Calculated properties

At the r²SCAN level, a complex of a strontium dopant on a hafnium site and a strontium dopant on a hafnium site in monoclinic hafnium(IV) oxide shows a lowest energy found relative to the nearest-neighbour configuration for defects 4.54 Å apart in charge state -4 of -0.20 eV. According to r²SCAN, a complex of a vacancy on the gallium sublattice and a phosphorus dopant on a nitrogen site in wurtzite gallium mononitride (remark: P_N–v_Ga can rearrange into a lower defect) has a lowest energy found relative to the nearest-neighbour configuration for defects 3.23 Å apart in charge state -3 of 1.00 eV, a lowest energy found relative to the nearest-neighbour configuration for defects 3.73 Å apart in charge state -3 of 1.19 eV, a lowest energy found relative to the nearest-neighbour configuration for defects 3.74 Å apart in charge state -3 of 1.16 eV and a lowest energy found relative to the nearest-neighbour configuration for defects 4.54 Å apart in charge state -3 of 1.16 eV.